Computed values

formula	space group	measured	functional	E_form [eV/atom]
Pd4Sn7Bi	R3m	-	r2SCAN meta-GGA	-0.3
YIn2	Imma	-	r2SCAN meta-GGA	-0.6
LiGaS2	I-42d	-	r2SCAN+rVV10	-1.2
InSI	P3m1	-	rev-vdW-DF2	-0.5
Mn3Co5B2	P4/mbm	-	r2SCAN meta-GGA	-0.2
BaCo2(PO4)2	P-3	-	r2SCAN meta-GGA	-2.3
Rb3NiO2(O2)2	C2	-	r2SCAN+U	-1.1
Ca4Be5B2N8	Cmm2	-	GGA-PBE	-1.1
ZrReSi	P-62m	-	GGA-PBE	-0.8
CsCrTe2	I-4m2	-	r2SCAN meta-GGA	-0.7
Ca2SbTeI5	C2/m	-	r2SCAN+rVV10	-1.3
Cs3AcBr6	R-3c	-	r2SCAN+rVV10	-2.2
MnGe(BO3)2	R-3	-	r2SCAN+U	-2.4
ferroelectric Sn2P2S6	-	-	r2SCAN+rVV10	-0.4
LiYTeSe	R3m	-	HSE06 hybrid DFT	-1.7
RbCuZnS2	I-4m2	-	HSEsol	-0.9
Cs2LiGaF6	P-3m1	-	r2SCAN meta-GGA	-3.1
GeSe·2H2O	Cmc21	-	r2SCAN+D4	-0.8
TiCo2Pt	P4/mmm	-	r2SCAN meta-GGA	-0.5
CaCuIn2	Cmcm	-	GGA-PBE	-0.3
KCaBiI6	C2	-	vdW-DF-cx	-1.1
Cd(OH)2	Pmn21	Cd(OH)2 (hexagonal, P-3m1): formation enthalpy -561 kJ/mol (298 K)	r2SCAN+D3	-1.2
RbCu3O2	C2/c	-	r2SCAN meta-GGA	-0.8
La2TaSbO8	Cm	-	HSE06 hybrid DFT	-2.9